Au2InGa3 (space group P-4m2) by r²SCAN → computed energy gap 0.0 eV
LiTiPtGa (space group P63mc) by HSE → computed energy gap 0.0 eV
NaIrO2 (space group R-3m) by HSE → computed energy gap 3.2 eV
K10Zn4Ge4Se3S14 (space group I-4m2) by HSE → computed energy gap 2.9 eV
Rb2ZrAs2 (space group P-4m2) by HSE06 with spin-orbit coupling → computed energy gap 1.1 eV
Na2InAlGe4 (space group Cc) by HSE → computed energy gap 0.8 eV
HgIn2Se2 (space group P-6m2) by HSE → computed energy gap 1.3 eV
Cs2CuNbTe4 (space group Fddd) by HSE → computed energy gap 1.9 eV
Be2NiO3 (space group P-4m2) by DD-RSH-CAM → computed energy gap 6.4 eV
CaPdO3 (space group Cmcm) by HSE → computed energy gap 2.5 eV
Zn2Sn5As8 (space group P-42m) by r2SCAN+rVV10 → computed energy gap 0.4 eV
GaGeP (space group P3m1) by HSE → computed energy gap 1.5 eV
Mg2Ge5N8 (space group P21/m) by r²SCAN → computed energy gap 2.3 eV
Sc2Au3Sb3 (space group Imm2) by HSEsol → computed energy gap 0.3 eV
Al6C5 (space group R-3c) by HSE → computed energy gap 0.0 eV
CsAg2TaTe4 (space group Pna2_1) by r²SCAN → computed energy gap 1.6 eV
Ti4VN5 (space group I4/m) by r²SCAN → computed energy gap 0.0 eV
TmBiO3 (space group R3c) by HSE (remark: 4f levels left out) → computed energy gap 4.4 eV
NbMoN (space group P4/nmm) by r²SCAN → computed energy gap 0.0 eV
Tm15H4O15F11 (space group P3m1) by HSE (remark: 4f levels left out) → computed energy gap 3.9 eV
KHg2 (space group Imma) by r²SCAN → computed energy gap 0.0 eV; vs experiment: band gap 0 eV (a metal, no gap)
WC-type ZrSe (space group P-6m2) by r²SCAN → computed energy gap 0.0 eV
DyIr3Be2 (space group P6/mmm) by r²SCAN (remark: 4f levels left out) → computed energy gap 0.0 eV
ZrSnO4 (space group I4_1md) by HSE → computed energy gap 4.0 eV